DFT results

Within DFT (r2SCAN), Te substituting for S (next to 1 Cu and 3 Ti) in Cu2Ti3CrS8 (R-3m) (1 in 16) (remark: not the ground state) is found to have a lattice parameter along the a axis of 7.055 angstrom, a length of lattice vector c of 17.63 angstrom, an average bond length at the dopant site (4 nearest neighbors) of 2.646 angstrom and a relative variation of the volume per atom of 2.634 %.
Mg26SnTe27 (F-43m) was studied in hybrid DFT (HSE06), where its lattice parameter along the a axis equals 19.47 angstrom.
Li substituting for Si (site 2 of 2) in moganite (SiO2) (C2/c) (1 in 18) was studied in DFT (r2SCAN), where its lattice parameter along the a axis equals 13.68 angstrom, its cell length b equals 4.957 angstrom, its length of lattice vector c equals 8.838 angstrom, its average bond length at the dopant site (4 nearest neighbors) equals 1.814 angstrom and its relative variation of the volume per atom equals 1.930 %.
Within DFT (r2SCAN), Cs2AgTlF6 (Fm-3m) is found to have a lattice parameter along the a axis of 9.155 angstrom.
Within DFT (r2SCAN), Ga(Sn) (site 5 of 7) in Ni-Sn-Bi compound Ni6Sn7Bi (Pm) (sublattice concentration 1/14) is found to have a lattice parameter along the a axis of 5.219 angstrom, a cell length b of 4.059 angstrom, a length of lattice vector c of 11.99 angstrom, an average bond length at the dopant site (5 nearest neighbors) of 2.555 angstrom and a relative variation of the volume per atom of -1.293 %.
Al2CO (R-3m) was studied in DFT (r2SCAN), where its lattice parameter along the a axis equals 6.121 angstrom and its length of lattice vector c equals 29.21 angstrom.
Within DFT (r2SCAN), As(Se) (site 2 of 2) in a sheet of ordered PtS0.5Se1.5 (sublattice concentration 1/12) is found to have a lattice parameter along the a axis of 6.367 angstrom, a cell length b of 7.338 angstrom, a vertical height h between the lowest and highest atoms of 2.762 angstrom, an average bond length at the dopant site (3 nearest neighbors) of 2.445 angstrom and a per-atom area change ΔA/A_0 of 0.785 %.
Within DFT (r2SCAN), Hg(Cu) in YCuSnS3 (yttrium copper tin sulfide) (Ama2) (sublattice concentration 1/6) is found to have a lattice parameter along the a axis of 10.30 angstrom, a cell length b of 12.96 angstrom, a length of lattice vector c of 4.046 angstrom, an average bond length at the dopant site (4 nearest neighbors) of 2.827 angstrom and a relative variation of the volume per atom of 1.930 %.